Computed values

1. polar orthorhombic (Pca21) Hf0.5Zr0.5O2 with Y on 6.25% of the cation sites and P on 6.25% of the cation sites, stress-free, one quasi-random Hf14Zr14Y2P2O64 cell: hybrid DFT (HSE06) (remark: not checked against measurements) calculated electronic band gap (counting any defect levels) 5.50 eV
2. nickel [Fm-3m], under (111)[1-10] shear, all other stress components relaxed: DFT (r2SCAN) (remark: not checked against measurements) γ_eng at τ_peak 14 %
3. ordered AlSb0.75As0.25 [P-43m], substitutional B on the As site, ordered alloy: DD-RSH-CAM (remark: spin-orbit coupling matters here, and is left out; may be too deep) (-1/-2) defect level above the top of the valence band 0.53 eV, (-1/-2) defect level below the bottom of the conduction band 0.94 eV
4. Al3Ir [P63/mmc], free-standing 0.82 nm diameter [0001] nanowire, 27 atoms per repeat, as Al20Ir7: DFT (r2SCAN) (remark: partly reconstructed from the ideal cut) average relaxation-induced bond strain with respect to the ideal as-cut geometry 0.8 %, maximum internuclear distance across the wire 7.7 Å